Calculated properties

Task: estimate the r2SCAN on HSE06 geometries result for Ca on Ga's site next to In on Ga's site in wurtzite GaN (P63mc) (charge +1, spin 1, about Cs symmetry, nucleus: N with 3 Ga at 1.96 to 1.99 Å and 1 Ca at 2.26 Å, with the most spin, mean of 2 alike).
Answer: ¹⁴N nuclear quadrupole coupling constant 2.11 MHz and ∫(ρ↑ − ρ↓) dV over the atom's Voronoi cell 0.567 electrons

Q: What does r2SCAN on HSE06 geometries give for a defect pair of a Mg substitutional on Al and a C substitutional on N in AlN (charge +1, spin 1/2, about C1 symmetry, nucleus: N with 4 Al at 1.85 to 1.90 Å, 3.09 Å from the atom with the most spin) (remark: this charge is never the stable one)?
A: The ¹⁴N nuclear quadrupole coupling constant is -0.35 MHz and the ∫(ρ↑ − ρ↓) dV over the atom's Voronoi cell is 0.043 electrons.